Calculated properties

Compound; Symmetry; Case; Functional; Remark; Result; experiment
FeTaN4; P2_12_12; cell parameters taken from FeRuN4; HSE06 hybrid DFT; -; average DOS within approximately ±0.4 eV of the Fermi level 0.241 states/eV per atom; -
RuTi3; Fm-3m; external pressure of 10 GPa; vdW-DF-cx; -; "average DOS within approximately ±0.2 eV of the Fermi level 1.749 states/eV per atom; average Fermi velocity 3.131 10⁵ m/s; maximum atom-resolved spin moment 0.001 μ_B"; -
Y4PAsSb2; P2/m; cell parameters taken from Sc4PAsSb2; vdW-DF-C09; -; average DOS within approximately ±0.2 eV of the Fermi level 0.169 states/eV per atom; -
LiGdS2; R-3m; cell parameters taken from GdInS2; revPBE0; -; magnetic moment 1.8 μB/atom; -
cubic antiperovskite SnBa3O; -; uniaxially strained by -3% along [001]; MACE-MPA-0 (machine-learned potential); without LO-TO splitting; maximum zone-center phonon frequency (no LO-TO splitting) 178 cm-1; -
DyPtPb; F-43m; on the lattice of DyAuPb; DFT (PBEsol); -; "mean nearest-neighbour distance 2.935 Å; ⟨d_NN⟩ (Pt site, 8-fold coordination) 2.935 Å"; -
AlKSiO4; I-4; -1.5% equibiaxial strain in (001), other strain components zero; mBEEF; -; "strong optical absorption onset E_onset at 10 μm⁻¹ 7.498 eV; R at 589 nm 4.111 %; 589 nm refractive index 1.509; extinction coefficient κ (λ = 589 nm) 0.000; 193 nm refractive index 1.675; extinction coefficient κ (λ = 193 nm) 0.003"; unstrained AlKSiO4 (kalsilite, P63): refractive index 1.542 (at 589 nm)
AlNi6; R-3; -; r2SCAN meta-GGA; -; "volumetric mass density 8.256 g/cm^3; mean nearest-neighbour distance 2.382 Å; lattice parameter a 10.36 Å; lattice parameter c 2.463 Å; ⟨d_NN⟩ (Ni site, 14-fold coordination) 2.581 Å"; -
Pd6MnV; P4/mmm; -; MACE-MPA-0 (machine-learned potential); -; ΔE_f -0.3 eV per atom; -
zeta′-SnAu5; -; biaxially strained by +3% in the (0001) plane; HSE06 hybrid DFT; -; average in-plane stress (tensile positive) 2.079 GPa; -
Mn7NiN2; P4/mmm; on the lattice of Mn7PdN2; HSE06 hybrid DFT; doubtful; maximum atom-resolved spin moment 3.931 μ_B; -
tetragonal AuCsBr3 perovskite; -; -; DFT (PBEsol); -; mean atomic volume 33 Å³ per atom; -